## Zn₃Cd₂In₂S₈ (#22), under biaxial strain of -3.6% in the (001) plane
HSEsol results
calculated direct band gap: 2.278 eV
strain energy: 14.22 meV/atom
direction-averaged in-plane stress σ_ip (positive for tension): -2.932 GPa

## CaAuF5 (P-1), +1% biaxial strain in the (001) plane
DD-RSH-CAM results
calculated direct band gap: 8.912 eV

## InPS₂Se₂ (#5)
vdW-DF-C09 results
calculated direct band gap: 1.979 eV

## ordered Mg₀.₂₅Hg₀.₇₅S (#121)
r2SCAN0+SOC results
calculated direct band gap: 2.221 eV

## MgSiAsP (I212121)
DFT-r2SCAN results
calculated direct band gap: 1.559 eV

## BeCd4Se3Te2 (Imm2), at 2 GPa
DD-RSH-CAM results
calculated direct band gap: 1.788 eV

## ordered Ga₀.₂Al₀.₈P (#82), under biaxial strain of -0.5% in the (110) plane
DD-PBE0 results
calculated direct band gap: 2.762 eV

## Sn₂Cd₃SSe₄ (#160), using the Sn₂Ge₃SSe₄ cell parameters
DFT-HSE06 results
remark: doubtful
calculated direct band gap: 1.227 eV

## Ag₂HgSnS₃Se (#8), +2% strain applied along the [010] axis
DFT-r2SCAN results
calculated direct band gap: 0.181 eV

## MgLu₂HfO₆ (#148), using the MgLa₂HfO₆ cell parameters
HISS results
calculated direct band gap: 6.175 eV

## BaPtSeO₆ (#149), using the BaPtTeO₆ cell parameters
GW (G0W0@HSE06) results
calculated direct band gap: 4.161 eV

## ordered Si₀.₅Ge₀.₅ (#156), at 6 GPa
GLLB-SC results
calculated direct band gap: 1.309 eV